Computed values

formula & space group & case & functional & remark & result & expt. \\
\hline
TiCrNiAl & F-43m & +2.4% uniaxial strain along [001], other dimensions held & HSE & - & frequency of the lowest Γ-point optical mode (negative values denote imaginary frequencies) 133.5 cm^-1 & - \\
VAlO$_4$ & P2/c, no. 13 & - & HLE17 & - & m$_e$* 2.06 m0 & - \\
NbZrSe$_4$ & I$\bar{4}$m2, no. 119 & uniaxial [001] strain of -1% & r²SCAN & doubtful & c-axis Drude plasma frequency 1.738 eV & - \\
Sn$_3$Si$_{11}$ & R3m, no. 160 & constrained to the Ge$_3$Si$_{11}$ lattice & r²SCAN & - & electronic density of states near the Fermi level (within about 0.4 eV) 0.076 states/eV per atom & - \\
GaAl4P5 & Imm2 & - & GFN1-xTB (tight binding) & without LO-TO splitting & top zone-centre optical mode 401 cm^-1 & - \\
Sn$_2$HfTe$_6$ & R$\bar{3}$, no. 148 & 2 GPa & optB88-vdW & - & average volume per atom 31.8 Å³/atom & - \\
La$_2$AsTe & P4/mmm, no. 123 & - & r²SCAN & - & ΔE$_f$ -1.84 eV per atom & - \\
Ni$_7$Pt & Fm$\bar{3}$m, no. 225 & - & HSE & - & electronic density of states near the Fermi level (within about 0.2 eV) 0.257 states/eV per atom; spin polarisation near the Fermi level -39.58 %; maximum atom-resolved spin moment 1.134 Bohr magnetons & - \\
AlB2-type CrB2 & P6/mmm & +1.5% shear strain between [1-100] and [11-20] & GGA-PBEsol & - & total magnetic moment per atom 0.19 Bohr magnetons per atom & - \\
InSiCN & P3m1, no. 156 & - & GGA-PBEsol & - & m$_e$* 0.22 m0 & - \\
rock-salt HfC & Fm$\bar{3}$m, no. 225 & +2% (111) biaxial strain & GW (G₀W₀@PBE) & - & calculated band gap 0.00 eV & - \\
Ag2HgSnS2Te2 & C2 & - & GGA-PBEsol & - & Debye temperature from elastic constants 163.8 K & - \\
Ruddlesden-Popper TiSr$_2$O$_4$ & I4/mmm, no. 139 & - & GGA-PBEsol & - & total (electronic + ionic) dielectric constant 63.2 & static permittivity 50 \\
NiMoAs & P$\bar{6}$2m, no. 189 & - & GGA-PBEsol & - & average volume per atom 13.2 Å³/atom & - \\
LiInK$_2$TeSe & I2$_1$2$_1$2$_1$, no. 24 & - & Hartree-Fock & doubtful: it relaxed to a cell whose proportions differ from the given one's by over 8% & average volume per atom 37.9 Å³/atom & - \\
Cu$_4$ScMg & F$\bar{4}$3m, no. 216 & uniaxial [111] strain of +1% & SevenNet-l3i5 (machine-learned potential) & - & average volume per atom 14.7 Å³/atom & - \\
VClBr3 & Pmn21 & at 3 GPa & r2SCAN+rVV10 & - & total magnetic moment per atom 0.20 Bohr magnetons per atom & - \\
Sc3InGaN5 & Imm2 & - & r²SCAN & - & ΔE$_f$ -1.29 eV per atom & - \\
SrPdNi & Imma & - & GGA-PBEsol & - & ΔE$_f$ -0.31 eV per atom & - \\
CuHfSn & P63mc & on the lattice of CuTiSn & GGA-PBEsol & - & ρλ product along [001] 10.37 10⁻¹⁶ Ω m² & - \\
CuIr$_2$Y$_2$ & Immm, no. 71 & - & GGA-PBEsol & - & frequency of the lowest Γ-point optical mode (negative values denote imaginary frequencies) 92.99 cm^-1; EPC constant λ 0.464; electron mean free path at 300 K 5.032 nm & - \\
CuNiHfSi$_2$ & I$\bar{4}$m2, no. 119 & - & SG4 & - & average volume per atom 13.5 Å³/atom & - \\
ordered Rb$_{0.5}$Li$_{0.5}$Br & Immm, no. 71 & - & vdW-DF2 & - & ΔE$_f$ -1.98 eV per atom & - \\
Y3Si2 & P4/mbm & - & HSE & - & calculated band gap 0.00 eV & - \\